MgOsO4, (010)-oriented slab, approximately 13 Å in thickness, {110}-oriented in the parent tetragonal frame, selenium in place of the outermost oxygen by PBEsol → work function 5.05 eV
Fe2Pt5Ni3(110) surface in P4/mmm, no. 123, 7.6 Å thick film by HSE06 → work function 4.61 eV
GaO, (110)-oriented slab, around 9 angstroms thick, outermost gallium swapped out for aluminum by HSE03 (remark: doubtful: this k-mesh is coarse for a metal) → work function 4.77 eV
TaCo2Al5(100) surface in I4/mmm, no. 139, 5.8 Å thick film by r2SCAN → work function 4.63 eV